Q: What does r2SCAN+rVV10 give for defect chalcopyrite In2HgSe4?
A: The mean surface energy of the equilibrium shape is 0.54 J/m², the share of the equilibrium shape on its main form of face is 52 %, the flatness of the equilibrium shape is 1, the elongation of the equilibrium shape is 1.12, the sphericity of the equilibrium shape is 0.94 and the formation energy of a 5 nm particle is -0.451 eV per atom.

Task: estimate the r2SCAN result for the (112) face of Ni16Nb6Ge3As4 [I4/mmm, No. 139] (non-spin-polarized).
Answer: surface energy 1.9 J/m2

Q: What does HSE06 give for AgMg6ScS8 [Fm-3m]?
A: The calculated band gap is 3.1 eV.

Task: estimate the r2SCAN+rVV10 result for GaScTeO6 [P321, No. 150].
Answer: bulk modulus 187 GPa

Task: estimate the r2SCAN result for Hg2Ir3Sc4 [I4/mmm, No. 139].
Answer: volume 18 Å³/atom

Q: What does r2SCAN give for LaCdAsO [R-3m]?
A: The density is 6.62 g/cm³, the energy above competing phases is 33 meV/atom and the cohesive energy is 4.66 eV/atom.

Q: What does r2SCAN give for the (02-21) face of Os2Ru6YLa3 [R-3m, No. 166]?
A: The adsorption energy of whole CH4 in r2SCAN is -0.17 eV.

Task: estimate the the study of doping limits (r2SCAN, against HSE06's band edges) result for CuGeSiP3 [Cm, No. 8].
Answer: n-type doping limit below the conduction-band bottom -0.26 eV and p-type doping limit above the valence-band top -1.05 eV

Task: estimate the r2SCAN+U+rVV10 result for the (10-11) surface of black dioptase (CuSiO3) [R-3].
Answer: ionization energy 7.0 eV

Task: estimate the r2SCAN result for LiBa2BiSe [P63/mmc].
Answer: shear modulus 23 GPa and Young's modulus 56 GPa

Q: What does r2SCAN give for CrTmO4Cl [C2/m, No. 12]?
A: The shear modulus is 25 GPa and the Young's modulus is 70 GPa.

Q: What does r2SCAN give for the (0001) face of Sn3NiCo2 [P6/mmm, No. 191] (remark: on the Ni3Sn side of (0001), with the saddle 0.08 eV below the gas)?
A: The barrier to splitting gaseous H2S in r2SCAN is 0.00 eV.

Q: What does r2SCAN give for ordered Ba0.1Ca0.9Ir2 [P-3m1, No. 164]?
A: The shear modulus is 72 GPa and the Young's modulus is 190 GPa.

Task: estimate the HSE06 result for Sn4HfMg3I18 [P3, No. 143].
Answer: calculated band gap 2.3 eV

Task: estimate the r2SCAN result for Al3Ga5GeO14 [R3, No. 146].
Answer: bulk modulus 178 GPa

Q: What does r2SCAN give for Ti13Ta3N16 [Pm-3m]?
A: The density is 7.41 g/cm³, the energy above competing phases is 55 meV/atom, the cohesive energy is 6.82 eV/atom and the states at Fermi level is 0.42 per eV per atom.

Task: estimate the HSE06 result for ZnBi2O4 [Pnma, No. 62].
Answer: calculated least direct gap 3.22 eV

Q: What does HSE06 give for Ba6PbGe14Si9O54 [Pm]?
A: The calculated band gap with spin-orbit coupling is 4.20 eV.

Q: What does r2SCAN+rVV10 give for the (01-12) face of TcPb13S14 [R-3, No. 148]?
A: The surface energy is 0.5 J/m2.

Task: estimate the r2SCAN+rVV10 result for Sr4Sb6O19 [I23, No. 197].
Answer: volume 14 Å³/atom

Q: What does r2SCAN give for Pd4Al3Ge [R3]?
A: The density is 8.25 g/cm³, the energy above competing phases is 24 meV/atom, the cohesive energy is 4.66 eV/atom and the states at Fermi level is 0.20 per eV per atom.

Q: What does derived from HSE06, and from the study of doping limits (r2SCAN+rVV10, against HSE06's band edges) give for AlCsSb4Si2Se12 [P-42c, No. 112]?
A: The span between the two doping limits is 1.04 eV.

Task: estimate the r2SCAN result for ScLi5F8 [P4_332, No. 212].
Answer: bulk modulus 55 GPa

Task: estimate the HSE06 result for RhLaO3 [Pnma, No. 62].
Answer: calculated least direct gap 2.14 eV and calculated band gap with spin-orbit coupling 2.12 eV
Measurements on it find a band gap of 1.6 eV and a band gap of 1.35 eV.